First-principles data

crystal & case & theory & remark & Voronoi atomic spin population ρ [electrons] \\
\hline
baddeleyite-type HfO$_2$ & yttrium–yttrium defect pair (Y$_{Hf}$–Y$_{Hf}$), charge -1, spin 1/2, about C1 symmetry, nucleus: Hf with 7 O at 2.05 to 2.21 Å, 2.09 Å from the atom with the most spin & DD-PBE0 on HSE06 geometries & a lower, rearranged state exists & -0.017 \\
4H-SiC & beryllium–boron defect pair (Be$_{Si}$–B$_{C}$), 4H polytype, charge 0, spin 1/2, on the hexagonal site of Si and the quasi-cubic site of C, about Cs symmetry, nucleus: C with 1 Be at 1.82 Å and 3 Si at 1.86 to 1.88 Å, 3.19 Å from the atom with the most spin, mean of 2 alike & r2SCAN on HSE06 geometries & this charge is never the stable one; probably depends on the cell's size & 0.067 \\